Crystal  Space group  System  Theory  Remark  Result
As1 Ga4 P1 Sb2  Pmm2  -  DFT (LDA)  -  enthalpy of formation -0.22 eV atom⁻¹
Ga2 S3 Sb2 Se2 Te1  P1  -  DFT-r2SCAN  without LO-TO splitting  top zone-centre optical mode 346 cm⁻¹
F2 H3  P1  pressurized to 4.5 GPa  HSE06+D3(BJ)  -  computed energy gap 10.74 eV
Ba1 I1 Lu1 O6  P312  biaxially strained by +2% in the (0001) plane  DFT-HSE06  -  computed energy gap 4.08 eV
Br1 O2 Pb1 Sb1  P21/m  -  SevenNet-0+D3(BJ) (machine-learned potential)  -  cell volume per atom 21.9 A^3/atom
Ba4LiZn3Ge4  I-42m  -  DFT-r2SCAN  -  lowest zone-centre optic mode frequency (negative when imaginary) 58.32 cm⁻¹
CdGa4P4Se  R3m  +0.5% uniaxial strain along [0001]  DFT-r2SCAN  -  mean transverse normal strain -0.101 %
La2YNi2  Cmmm  -  BEEF-vdW  -  cell volume per atom 25.5 A^3/atom